Crystal  System  Theory  Remark  Result
native oxide of tungsten, modeled as amorphous WO3 with 4.1 OH per nm²  reaction O-H* + Mo(cht)(CO)3 → O-Mo(CO)3(cht·H)* (Mo(cht)(CO)3 = tricarbonyl(cycloheptatriene)molybdenum), 1.46 nm² surface unit cell  rev-vdW-DF2//r2SCAN+rVV10  not checked against measurements; one patch of a glass that a learned potential made  reaction energy before product desorption, relative to the separated reactants, with the surface annealed -1.02 eV
pristine W(110)  triisobutylaluminium adsorbed on a full inhibitor layer of (dimethylamino)trimethylsilane (bound by SiMe3(NMe2) → SiC5H14N* + ½ H2; 2.0 per nm²), less one molecule per cell,, 1.48 nm² supercell, gas pressure 10 Pa  transition-state theory on r2SCAN+rVV10  not checked against measurements; with estimated vibrations  log10 θeq of the intact molecule at 250 °C, neglecting reactions 0.0
a-SiO2 (4.1 OH/nm²)  reaction O-H* + MoO2Cl2 → O-MoO2Cl* + HCl at a full inhibitor layer of (dimethylamino)dimethyl(octyl)silane (bound by SiMe2(nOct)(NMe2) + H* → SiC10H23* + C2H7N; 2.8 per nm²), less one molecule per cell,, 1.45 nm² surface unit cell  ωB97M-V//r2SCAN+rVV10  not checked against measurements; one patch of a glass that a learned potential made; the reference layer relaxed to a lower form; the slab has a lower form  saddle-point energy relative to the isolated reactants 0.37 eV; activation barrier relative to the adsorbed state 1.06 eV; reaction energy before product desorption, relative to the separated reactants 0.15 eV; net reaction energy with reactants and products at infinite separation 0.18 eV
bare (100) face of TiN  reaction MoCl5 → MoCl4* + Cl* at a full inhibitor layer of 1,2-ethanedithiol (bound by ethanedithiol → C2H5S2* + ½ H2; 3.4 per nm²), 1.78 nm² surface unit cell  r2SCAN+rVV10  not checked against measurements; other bonds change too; the inhibitors move aside, over an unknown barrier; the reference layer relaxed to a lower form  reaction energy before product desorption, relative to the separated reactants -3.18 eV
Ru(0001) with a (2×2) overlayer of 0.25 ML O in hcp hollow sites  reaction Hf(OtBu)4 → C16H35HfO4* + H* (by C-H scission, on the surface's metal atoms; Hf(OtBu)4 = tetrakis(tert-butoxo)hafnium), 1.76 nm² surface unit cell  r2SCAN+rVV10  this method missed its lab check on barriers; includes a rearrangement of the surface  activation barrier relative to the adsorbed state 0.56 eV
pristine Cu(111)  reaction [C4H9S]* + Hf(OiPr)4 → OiPr* + [C4H9S]Hf(OiPr)3 (Hf(OiPr)4 = tetraisopropoxohafnium) at a full inhibitor layer of butanethiol (bound by BuSH → C4H9S* + ½ H2; 6.1 per nm²), less one molecule per cell,, 1.48 nm² supercell, gas pressure 10 Pa  transition-state theory on rev-vdW-DF2//r2SCAN+rVV10  not checked against measurements; a higher saddle may lie on the way; a surface atom is drawn up, over an unknown barrier; an inhibitor lifts off the surface, over an unknown barrier; from a constrained structure, not a true saddle; the true top may be higher; with estimated vibrations  log10(k/s⁻¹) from the adsorbed state at 250 °C -13.9
native oxide of molybdenum, modeled as amorphous MoO3 with 4.1 OH per nm²  bis(ethylcyclopentadienyl)ruthenium adsorbed on a full inhibitor layer of (dimethylamino)trimethylsilane (bound by SiMe3(NMe2) + H* → SiC3H9* + C2H7N; 2.7 per nm²), less one molecule per cell,, 1.46 nm² supercell, gas pressure 10 Pa  transition-state theory on HSE06-D3(BJ)//r2SCAN+rVV10  not checked against measurements; one patch of a glass that a learned potential made; with estimated vibrations  log10 θeq of the intact molecule at 250 °C, neglecting reactions -4.7
H-terminated Ge(100)-(2×1) (one H per dimer atom) vs. a-SiO2 (4.1 OH/nm²)  initial uptake of SiHCl3 with no inhibitor, at 10 Pa precursor  transition-state theory on optB88-vdW//r2SCAN+rVV10 (no better than guessing on published processes)  r2SCAN+rVV10 missed its lab check on sticking probabilities; first steps on ideal surfaces, not a film's selectivity; one patch of a glass that a learned potential made; the limits are for a further step that takes 1 s or no time; the slab has a lower form; this approach missed its lab check on selectivity; uptake on SiO2 may be too low  lower limit of log₁₀[r_uptake(H-terminated Ge)/r_uptake(SiO2)] at 400 °C -5.8; lower limit of log₁₀[r_uptake(H-terminated Ge)/r_uptake(SiO2)] at 500 °C -4.8; lower limit of log₁₀[r_uptake(H-terminated Ge)/r_uptake(SiO2)] at 600 °C -4.0; upper-bound log10 relative uptake rate on H-passivated Ge with respect to SiO2 at 400 °C -3.4; upper-bound log10 relative uptake rate on H-passivated Ge with respect to SiO2 at 500 °C -2.7; upper-bound log10 relative uptake rate on H-passivated Ge with respect to SiO2 at 600 °C -2.1
a-Al2O3 (7.2 OH/nm²)  reaction [C2H3O2]* + MoO2(acac)2 → acac* + [C2H3O2]MoO2(acac)* (MoO2(acac)2 = bis(acetylacetonato)dioxomolybdenum) at a full inhibitor layer of acetic acid (bound by AcOH + OH* → C2H3O2* + H2O; 5.4 per nm²), less one molecule per cell,, 1.11 nm² surface unit cell  HSE06-D3(BJ)//r2SCAN+rVV10  not checked against measurements; one patch of a glass that a learned potential made; the reference layer relaxed to a lower form; the slab has a lower form  reaction energy before product desorption, relative to the separated reactants 0.48 eV
pristine Si–Co–Si trilayer-terminated CoSi2(111)  reaction Mo(CO)6 → Mo(CO)5* + CO*, 1.10 nm² surface unit cell  RPBE//r2SCAN+rVV10  not checked against measurements; other bonds change too  reaction energy before product desorption, relative to the separated reactants, with the surface annealed 0.55 eV
a-HfO2 (6.7 OH/nm²)  reaction MoOCl4 → MoOCl3* + Cl*, 1.19 nm² surface unit cell  rev-vdW-DF2//r2SCAN+rVV10  r2SCAN+rVV10 missed its lab check on barriers; a lower path may exist; a proton moves first, over the path's highest saddle; one patch of a glass that a learned potential made  transition-state energy of a proton's move on adsorption (relative to the separated reactants) -0.27 eV
pristine Mo(110)  reaction [C4H11O3Si]H* + MoO2Cl2 → [C4H11O3Si]MoO2Cl* + HCl at a full inhibitor layer of butyltrihydroxysilane (bound by Si(nBu)(OH)3 → SiC4H11O3* + ½ H2; 5.2 per nm²), 1.54 nm² supercell, gas pressure 10 Pa  transition-state theory on r2SCAN+rVV10  not checked against measurements; from a constrained structure, not a true saddle; the adsorbed precursor is ionized, so this holds only at about one per cell; the reference layer relaxed to a lower form; the top may be a constrained point on the way into the layer; with estimated vibrations  log10 of net reaction events per site per second at 250 °C, disregarding competing reactions -6.5; log10 of net reaction events per site per second at 400 °C, disregarding competing reactions -5.3; log10 of net reaction events per site per second at 550 °C, disregarding competing reactions -4.4